First-principles data

orthorhombic Zr₂Cu₂AgNaS₆ in Amm2, no. 38, 1 + 1 superlattice
functional: r2SCAN meta-GGA
mass per unit volume: 4.608 g cm⁻³
average nearest-neighbor distance ⟨dNN⟩: 2.428 Å
cell length a: 9.796 Å
cell length b: 3.684 Å
c: 12.63 Å
mean Na–neighbor distance (6 nearest neighbors): 2.948 Å

tetragonal Fe₂MnSi in P4/mmm, no. 123
functional: DFT (PBEsol)
mass per unit volume: 7.391 g cm⁻³
average nearest-neighbor distance ⟨dNN⟩: 2.491 Å
cell length a: 3.524 Å
c: 3.523 Å
mean Si–neighbor distance (12 nearest neighbors): 2.491 Å

LaYTa2O8 in P2, 1 + 1 superlattice
functional: HSE06 hybrid DFT
mass per unit volume: 7.619 g cm⁻³
average nearest-neighbor distance ⟨dNN⟩: 1.987 Å
cell length a: 5.208 Å
cell length b: 5.616 Å
c: 5.384 Å
angle β between the conventional lattice vectors a and c: 96.62 deg

monoclinic Nb₄ZrHfN₂ in P2₁/m, no. 11, 2 + 2 superlattice
functional: r2SCAN meta-GGA
mass per unit volume: 9.116 g cm⁻³
average nearest-neighbor distance ⟨dNN⟩: 2.322 Å
cell length a: 6.597 Å
cell length b: 3.295 Å
c: 11.22 Å
angle β between the conventional lattice vectors a and c: 90.03 deg

hexagonal MoCrP₂ in P-6m2, no. 187, 2 + 2 superlattice
functional: r2SCAN meta-GGA
mass per unit volume: 6.530 g cm⁻³
average nearest-neighbor distance ⟨dNN⟩: 2.369 Å
cell length a: 3.167 Å
c: 12.29 Å
mean Mo–neighbor distance (6 nearest neighbors): 2.449 Å
mean Cr–neighbor distance (6 nearest neighbors): 2.330 Å

hexagonal zirconium monosulfide in P6₃/mmc, no. 194
functional: r2SCAN meta-GGA
mass per unit volume: 5.779 g cm⁻³
average nearest-neighbor distance ⟨dNN⟩: 2.642 Å
cell length a: 3.401 Å
c: 7.074 Å
mean Zr–neighbor distance (6 nearest neighbors): 2.642 Å

tetragonal HfZr₂GeO₈ in I-4, no. 82, 1 + 1 superlattice
functional: r2SCAN meta-GGA
mass per unit volume: 7.120 g cm⁻³
average nearest-neighbor distance ⟨dNN⟩: 1.937 Å
cell length a: 5.001 Å
c: 10.47 Å
mean Ge–neighbor distance (4 nearest neighbors): 1.779 Å

monoclinic Pb₃In₃Ir₄ in P2/m, no. 10, 1 + 1 superlattice
functional: r2SCAN meta-GGA
mass per unit volume: 13.93 g cm⁻³
average nearest-neighbor distance ⟨dNN⟩: 2.758 Å
cell length a: 5.555 Å
cell length b: 4.616 Å
c: 8.069 Å
angle β between the conventional lattice vectors a and c: 90.03 deg